Crystal	Space group	Functional	Remark	Result
BaAgGa6	P4/mmm	r²SCAN	metallic, and in good metals electrons carry most of the heat	Wiedemann–Franz estimate of κe at T = 300 K 28 W m-1 K-1; bulk/shear modulus ratio 1.99; longitudinal sound velocity 3.90 km/s; transverse elastic wave velocity vt 2.14 km/s; average sound velocity 2.38 km/s; Debye characteristic temperature 257 K; minimum phonon thermal conductivity 0.60 W m-1 K-1
La2MnVS6	P21/c	r²SCAN	-	stiffness coefficient c46 -3.4 GPa
Rh2MgYGe2	P-3m1	r²SCAN	metallic, and in good metals electrons carry most of the heat	Wiedemann–Franz estimate of κe at T = 300 K 38 W m-1 K-1; bulk/shear modulus ratio 2.02; longitudinal sound velocity 5.12 km/s; transverse elastic wave velocity vt 2.80 km/s; average sound velocity 3.12 km/s; Debye characteristic temperature 358 K; minimum phonon thermal conductivity 0.89 W m-1 K-1
CsRb2KSb2O5	Cm	r²SCAN shifted to the HSE06 gap	-	direct absorption edge (α = 1 μm⁻¹) 3.94 eV; calculated absorption threshold measured from the band-gap energy 0.03 eV; direct absorption edge (α = 10 μm⁻¹) 4.16 eV; direct absorption coefficient at 589 nm 0.00 per μm; η_max of an ideal 0.5 μm thick solar cell (direct transitions only) 0.1 %
NpTlNaTe3	P2_1/m	r²SCAN+rVV10	-	shortest Np–Te distance 2.97 Å; shortest Na–Te distance 3.19 Å; shortest Tl–Te distance 3.28 Å
Zr4HfSc3	Pmn2_1	r²SCAN	metallic, and in good metals electrons carry most of the heat	bulk/shear modulus ratio 1.86; longitudinal sound velocity 4.81 km/s; transverse elastic wave velocity vt 2.69 km/s; average sound velocity 2.99 km/s; Debye characteristic temperature 311 K; minimum phonon thermal conductivity 0.69 W m-1 K-1
CuBiS	P1	r²SCAN	-	elastic shear modulus 12.1 GPa; modulus of elasticity 32.8 GPa; lateral contraction ratio ν 0.35; ρ 7.06 g/cm^3; K 34.6 GPa; universal anisotropy index (5G_V/GR + KV/KR − 6) 7.0
Mn2Ga2Se5	P-3m1	r²SCAN+rVV10	-	hydrostatic pressure coefficient of the energy gap 45.3 meV/GPa; calculated derivative of the band gap with respect to ln V -1.77 eV; calculated hydrostatic deformation potential of the lowest direct gap (dE/d ln V) -2.02 eV; volume dependence of the magnetic moment, ∂ln m/∂ln V 0.11; K 39.0 GPa
ZnPt6Pd	P4/mmm	r²SCAN	-	imaginary dielectric function ε2 (interband only) at 3 eV 11; imaginary dielectric function ε2 (interband only) at 5 eV 4.6
Sb17S27	P1	r²SCAN+rVV10	-	N(EF) 0.22 per eV per atom
Mn2TiSi	P4/mmm	r²SCAN	-	electric field gradient Vzz at Mn -4.36 ×10²¹ V/m²; asymmetry parameter of the electric field gradient at Mn 0.08; absolute value of eQV_zz/h at the manganese nucleus 34.8 MHz; highest zero-field quadrupole resonance frequency of the Mn nuclei 10.4 MHz; electric field gradient Vzz at Ti -2.66 ×10²¹ V/m²; asymmetry parameter of the electric field gradient at Ti 0.00
PaLiN2	I4_1/amd	r²SCAN shifted to the HSE06 gap	-	direct absorption edge (α = 1 μm⁻¹) 3.03 eV; calculated absorption threshold measured from the band-gap energy 0.10 eV; direct absorption edge (α = 10 μm⁻¹) 3.35 eV; direct absorption coefficient at 589 nm 0.00 per μm; η_max of an ideal 0.5 μm thick solar cell (direct transitions only) 4.3 %
AlICl6	P2_1	r²SCAN+rVV10	-	splitting of the top two valence bands 0.00 eV
MoNb4Ti4	I4/mmm	r²SCAN	-	volume per atom 17.3 Å³ per atom
AgCuMg4La2	Amm2	r²SCAN	-	shortest Mg–Cu distance 2.73 Å; shortest Mg–Ag distance 2.82 Å; shortest La–Cu distance 2.97 Å; shortest La–Ag distance 3.00 Å
CeGa6	P4/nbm	r²SCAN	-	imaginary dielectric function ε2 (interband only) at 3 eV 24; imaginary dielectric function ε2 (interband only) at 5 eV 6.5
Y3Pd7Ge2	I4/mmm	r²SCAN	-	plasma energy 3.47 eV; r.m.s. Fermi speed 4.01 ×10⁵ m/s; ρ·λ 18.4 ×10⁻¹⁶ Ω m²; minimum plasma energy ħω_p 2.98 eV; maximum plasma frequency 3.69 eV; electrical resistivity times electron mean free path (ρ·λ) for transport along the best axis 15.4 ×10⁻¹⁶ Ω m²
Sn2AgPt9	P4/mmm	r²SCAN	-	product of resistivity and electron mean free path along the least favourable axis 17.2 ×10⁻¹⁶ Ω m²
K5VO4F2	Amm2	r²SCAN+SOC	-	SOC-induced valence-band spin splitting 0.00 meV; CB spin splitting 0.00 meV
AuPd2Ca	P4/mmm	r²SCAN	-	unscreened intraband plasma energy 5.24 eV; lowest bare plasma energy over all polarisations 5.04 eV; energy of the lowest-lying plasmon 7.20 eV; interband absorption edge 0.56 eV; αs (opaque sample) 47 %; visible transmittance T_vis at a film thickness of 10 nm 27 %
W2Ta5Ti	I4/mmm	r²SCAN	-	shortest Ta–W distance 2.78 Å; NN Ta–Ta separation 2.87 Å; shortest Ti–Ta distance 2.87 Å
K3SeO4F	I4/mcm	r²SCAN shifted to the HSE06 gap	-	direct absorption edge (α = 1 μm⁻¹) 6.66 eV; calculated absorption threshold measured from the band-gap energy 0.45 eV; direct absorption edge (α = 10 μm⁻¹) 7.52 eV; direct absorption coefficient at 589 nm 0.00 per μm; η_max of an ideal 0.5 μm thick solar cell (direct transitions only) 0.0 %
NpTl4O5	I4/m	r²SCAN+U	-	electron occupation of the 5f subshell per neptunium atom 3.6; neptunium 5f band centre (filled states only, valence band top at zero) -1.92 eV; electron occupation of the 2p subshell per oxygen atom 4.6; oxygen 2p band centre (filled states only, valence band top at zero) -2.64 eV
La2MgVO6	P21/c	r²SCAN+U	-	magnetization M 0.00 μ_B/atom
TlK2TeS	P2_1/m	r²SCAN+rVV10	-	electric field gradient Vzz at Tl -31.8 ×10²¹ V/m²; asymmetry parameter of the electric field gradient at Tl 0.84; electric field gradient Vzz at Te 43.0 ×10²¹ V/m²; asymmetry parameter of the electric field gradient at Te 0.52; electric field gradient Vzz at S 10.6 ×10²¹ V/m²; asymmetry parameter of the electric field gradient at S 0.13
YMnInTe3	Pnma	r²SCAN+rVV10	-	electron density-of-states effective mass 3.5 m0; Nc at 300 K 1.7e+20 cm^-3; spacing of the two lowest conduction bands in the spin channel of the CBM 0.00 eV; hole mass 0.68 m0; mh* (DOS) 1.1 m0; effective valence band density of states (300 K) 2.9e+19 cm^-3
RhCaO3	P6_322	r²SCAN	-	magnetization M 0.00 μ_B/atom
Hf4ZnGeC2	P-6m2	r²SCAN	-	D(EF) with spin-orbit interaction 0.37 per eV per atom
Sn4PtRh2	R-3m	r²SCAN	-	ε1 at 633 nm -0.65; ε″(633 nm) 13
Sn2ZnCa3	Pnma	r²SCAN	-	calculated energy band gap 0.00 eV
InMgRbF6	Imma	r²SCAN	-	effective mass of electrons 0.65 m0
CuCe2KSe4	Cmcm	r²SCAN+rVV10	-	electron occupation of the 3p subshell per potassium atom 6.0; potassium 3p band centre (filled states only, valence band top at zero) -14.36 eV; electron occupation of the 5d subshell per cerium atom 1.8; electron occupation of the 4f subshell per cerium atom 1.2; cerium 4f band centre (filled states only, valence band top at zero) -0.23 eV; electron occupation of the 3d subshell per copper atom 9.7